First-principles data

formula	space group	system	functional	result
Pd8Sn2Sb	Immm	119Sn Mössbauer resonance	r2SCAN meta-GGA	Sn IS vs. CaSnO3 or SnO2 1.54 mm/s; quadrupole splitting ΔEQ of Sn 0.27 mm/s; main component Vzz of the EFG tensor at Sn -3.14 ×10²¹ V/m²; tin electric field gradient (EFG) asymmetry parameter 0.54
Ba2FeSnO6	Fm-3m	119Sn Mössbauer resonance	r2SCAN meta-GGA	Sn IS vs. CaSnO3 or SnO2 0.24 mm/s; quadrupole splitting ΔEQ of Sn 0.00 mm/s
Ag2Au9Sn	P4/mmm	119Sn Mössbauer resonance	r2SCAN meta-GGA	Sn IS vs. CaSnO3 or SnO2 2.24 mm/s; quadrupole splitting ΔEQ of Sn -0.18 mm/s; main component Vzz of the EFG tensor at Sn 2.17 ×10²¹ V/m²; tin electric field gradient (EFG) asymmetry parameter 0.00
La4SnSbTe2	P2/m	119Sn Mössbauer resonance	r2SCAN+rVV10	Sn IS vs. CaSnO3 or SnO2 1.97 mm/s; quadrupole splitting ΔEQ of Sn -0.12 mm/s; main component Vzz of the EFG tensor at Sn 1.43 ×10²¹ V/m²; tin electric field gradient (EFG) asymmetry parameter 0.39
SnV2Br6	C2/m	119Sn Mössbauer spectrum	r2SCAN+rVV10	Sn IS vs. CaSnO3 or SnO2 4.25 mm/s; quadrupole splitting ΔEQ of Sn -0.34 mm/s; main component Vzz of the EFG tensor at Sn 3.69 ×10²¹ V/m²; tin electric field gradient (EFG) asymmetry parameter 0.84
CuSnAs2	Pmn21	119Sn Mössbauer resonance	r2SCAN meta-GGA	Sn IS vs. CaSnO3 or SnO2 2.06 mm/s; quadrupole splitting ΔEQ of Sn 0.65 mm/s; main component Vzz of the EFG tensor at Sn -7.73 ×10²¹ V/m²; tin electric field gradient (EFG) asymmetry parameter 0.26
In4Ga5Sn	P4/nmm	119Sn Mössbauer resonance	r2SCAN meta-GGA	Sn IS vs. CaSnO3 or SnO2 3.16 mm/s; quadrupole splitting ΔEQ of Sn -0.01 mm/s; main component Vzz of the EFG tensor at Sn 0.123 ×10²¹ V/m²; tin electric field gradient (EFG) asymmetry parameter 0.04
In3Ga9Sn2	Immm	119Sn Mössbauer resonance	r2SCAN meta-GGA	Sn IS vs. CaSnO3 or SnO2 2.63 mm/s; quadrupole splitting ΔEQ of Sn 0.37 mm/s; main component Vzz of the EFG tensor at Sn -3.90 ×10²¹ V/m²; tin electric field gradient (EFG) asymmetry parameter 0.92
BaAgSnTe3	P21/m	119Sn Mössbauer resonance	r2SCAN+rVV10	Sn IS vs. CaSnO3 or SnO2 2.88 mm/s; quadrupole splitting ΔEQ of Sn 0.51 mm/s; main component Vzz of the EFG tensor at Sn -6.17 ×10²¹ V/m²; tin electric field gradient (EFG) asymmetry parameter 0.16
LaTiSn3	P63/mmc	119Sn Mössbauer resonance	r2SCAN meta-GGA	Sn IS vs. CaSnO3 or SnO2 1.99 mm/s; quadrupole splitting ΔEQ of Sn -0.53 mm/s; main component Vzz of the EFG tensor at Sn 5.61 ×10²¹ V/m²; tin electric field gradient (EFG) asymmetry parameter 0.91
BeCrSnF6	P1	119Sn Mössbauer resonance	r2SCAN+rVV10	Sn IS vs. CaSnO3 or SnO2 3.79 mm/s; quadrupole splitting ΔEQ of Sn 1.69 mm/s; main component Vzz of the EFG tensor at Sn -20.0 ×10²¹ V/m²; tin electric field gradient (EFG) asymmetry parameter 0.36
Ta5SnB2	I4/mcm	119Sn Mössbauer spectrum	r2SCAN meta-GGA	Sn IS vs. CaSnO3 or SnO2 1.48 mm/s; quadrupole splitting ΔEQ of Sn -0.49 mm/s; main component Vzz of the EFG tensor at Sn 5.90 ×10²¹ V/m²; tin electric field gradient (EFG) asymmetry parameter 0.00